crystal & space group & case & theory & remark & result \\
\hline
BaSO$_4$ & Pnma & (0 0 1) face, 10.7 Å thick film & HSE06 hybrid DFT & - & average nearest-neighbor distance 1.686 Å; slab thickness between the outermost nuclei 10.01 Å; minimum interatomic distance 1.448 Å \\
In$_2$Al$_3$P$_3$As$_2$ & Cm & substitutional Sn impurity at the P site (Sn$_\text{P}$) (next to 4 Al), 16.7% Sn-doped & r2SCAN meta-GGA & - & calculated max. energy gap near E$_F$ 1.051 eV; calculated gap between the highest occupied and lowest unoccupied levels 0.000 eV \\
HfPtPd$_2$Te$_8$ & P3m1 & neutral native Pd interstitial (Pd$_\text{i}$), 36-atom host supercell & r2SCAN meta-GGA & - & maximum displacement of a host atom from its unrelaxed position 0.200 Å \\
Zr$_4$PtAg & P4/mmm & neutral antisite Pt on the Ag sublattice (Pt$_\text{Ag}$), 24-atom host supercell, chemical potentials taken from the elemental phases & BEEF-vdW & doubtful: it includes the strain energy of another functional's geometry & formation enthalpy -1.79 eV \\
Ti$_2$SiAs$_3$ & P$\bar{4}$m2 & substitutional Hf impurity at the Ti site (Hf$_\text{Ti}$), site fraction 1/8 & DFT (PBEsol) & - & near-Fermi-level density of states (DOS, window half-width ≈ 0.4 eV) 0.328 states/eV per atom \\
Ba$_2$CaAl$_2$P$_4$ & C2/m & - & WC & - & calculated bandgap 0.36 eV \\
V$_2$Mo & - & slab cut parallel to the (110) plane, ~11 Å thick, outermost V replaced by Ge & r2SCAN meta-GGA & - & work function φ 4.20 eV \\
Sr$_2$MnZnO$_2$S$_2$ & Cm & substitutional Hg impurity at the Zn site (Hg$_\text{Zn}$), site fraction 1/4 & HISS & - & calculated max. energy gap near E$_F$ 3.364 eV; calculated gap between the highest occupied and lowest unoccupied levels 3.364 eV; net μ$_{spin}$ per cell 0.000 μ_B; maximum local spin moment 4.114 μ_B \\
K2SnSeTe & P-1 & neutral K vacancy (6-fold site), 30-atom cell & HSE06 hybrid DFT & - & calculated max. energy gap near E$_F$ 1.242 eV; calculated gap between the highest occupied and lowest unoccupied levels 0.000 eV \\
TiCu2Al & Fm-3m & Na substituting for Cu, 1 in 16 & r2SCAN meta-GGA & - & a-axis lattice constant 6.020 Å; average distance from the dopant site to its 8 nearest neighbors 2.699 Å; volume change per atom 1.996 % \\
V$_7$Ge & I4/mmm & - & AM05 & - & near-Fermi-level density of states (DOS, window half-width ≈ 0.2 eV) 1.379 states/eV per atom \\
TiMo2NbC4 & C2/m & - & vdW-DF3-opt2 & - & near-Fermi-level density of states (DOS, window half-width ≈ 0.2 eV) 0.277 states/eV per atom \\
TlHBr2 & I4/mcm & (100) surface, 7.3 Å film & HSE06 hybrid DFT & - & electron affinity 2.77 eV \\
Ni$_3$In & P6$_3$/mmc & substitutional W impurity at the Ni site (W$_\text{Ni}$), site fraction 1/18 & HSE06 hybrid DFT & doubtful & energy of substitution 0.79 eV \\
Rh$_6$B$_2$Sn$_3$Bi$_2$ & P$\bar{6}$2m & neutral Bi vacancy (V$_\text{Bi}$), 26-atom host supercell & HSE06 hybrid DFT & - & near-Fermi-level density of states (DOS, window half-width ≈ 0.4 eV) 0.296 states/eV per atom \\
CdHfF$_6$ & Fm$\bar{3}$m & (0 0 1) face, 4.2 Å thick film & HISS+SOC & - & electron affinity 3.98 eV \\
Ge$_4$S$_2$SeTe & R3m & - & DFT (PBEsol) & - & compression modulus 49 GPa \\
InGa4N5 & Cm & neutral N vacancy (site 4 of 5), 30-atom cell, from the pure elements & MACE-MPA-0 (machine-learned potential) & - & formation enthalpy 1.94 eV \\
In2Bi2SSeTe4 & Cm & - & r2SCAN meta-GGA & doubtful: it includes the strain energy of another functional's geometry & E$_{form}$ -0.36 eV atom⁻¹ \\
Co2ZnSi & Fm-3m & (110) surface, 3.9 Å film & DFT (PBEsol) & - & work function φ 4.89 eV \\
Sc$_6$SiSe$_3$S$_2$ & C2/m & substitutional Ti impurity at the Sc site (Ti$_\text{Sc}$) (site 2 of 2), site fraction 1/18 & DFT (PBEsol) & - & near-Fermi-level density of states (DOS, window half-width ≈ 0.4 eV) 0.458 states/eV per atom \\
Ta$_5$Ga$_2$C$_3$ & R$\bar{3}$m & - & SevenNet-l3i5 (machine-learned potential) & - & arithmetic mean of the Voigt and Reuss shear moduli 80.91 GPa; E$_{VRH}$ 215.6 GPa; elastic constant C$_{11}$ 300.4 GPa; elastic constant C$_{12}$ 139.1 GPa; elastic constant C$_{13}$ 178.8 GPa; elastic constant C$_{33}$ 347.4 GPa \\
Hf$_5$Mn$_4$Fe & P4/mmm & - & DFT (PBEsol) & - & E$_{form}$ -0.18 eV atom⁻¹ \\
Sb$_4$As$_2$Te$_3$Se & Cm & - & r2SCAN+D3(BJ) & - & V/N 29.4 Å³/atom \\
W$_6$PCl$_{17}$ & Imm2 & neutral native Cl interstitial (Cl$_\text{i}$), 24-atom host supercell & HISS & doubtful & calculated max. energy gap near E$_F$ 1.404 eV \\
BeCdSe$_2$ & Pmn2$_1$ & - & HISS & doubtful & hole effective mass (harmonic mean over directions) 0.700 m_e \\
Ga$_2$AlB$_2$As$_5$ & Cm & (0 1 0) face, 3.7 Å thick film & TM & - & calculated bandgap 1.51 eV \\
CrPt$_4$Cu$_3$ & C2/m & substitutional Pd impurity at the Cu site (Pd$_\text{Cu}$) (next to 4 Cr and 8 Pt), site fraction 1/12 & HSE06 hybrid DFT & doubtful: the average over energy may be far from the value at the Fermi level itself, and can even change the other way & spin polarisation near the Fermi level 18.67 % \\
Ca$_{12}$Sn$_2$SiGeO$_4$ & Pmm2 & - & HSE06 hybrid DFT & - & calculated bandgap 0.46 eV \\
SSeTeZn3 & Imm2 & - & Stillinger-Weber (force field) & - & compression modulus 86 GPa \\
Hf$_3$Cr$_2$N$_5$ & I4/mmm & (0 0 1) face, 10.9 Å thick film & HSE06 hybrid DFT & - & maximum local spin moment 3.121 μ_B \\
HgSb$_2$ & I4$_1$/amd & (1 1 0) face, 4.1 Å thick film & DFT (PBEsol) & - & surface energy γ 0.21 J/m2 \\